Calculated properties

According to rev-vdW-DF2, Pd2NCl [P-6m2] has a DOS within ~0.4 eV of EF of 0.881 states/eV per atom.
At the PBEsol level, MnGe2 [I4/mcm] shows a DOS within ~0.4 eV of EF of 0.669 states/eV per atom, a spin polarisation of the electronic states near the Fermi level of 7.42 %, a maximum local spin moment of 1.517 μ_B, a magnetocrystalline anisotropy per atom (positive favours an easy axis over an easy plane) of -0.031 meV/atom, a magnetocrystalline anisotropy energy per unit volume (positive values favor an easy axis) of -0.352 MJ/m³ and an orbital part of the moment on the most strongly magnetic element of 0.021 μ_B.
At the r2SCAN level, VTeS [P2/m] (spins alternating (010) planes) shows a DOS within ~0.4 eV of EF of 0.585 states/eV per atom, a spin polarisation of the electronic states near the Fermi level of 3.25 % and a maximum local spin moment of 1.252 μ_B.
According to PBEsol, LiPdAu3C6N6 [P312] (remark: doubtful: the average over energy may be far from the value at the Fermi level itself, and can even change the other way) has a DOS within ~0.4 eV of EF of 0.332 states/eV per atom.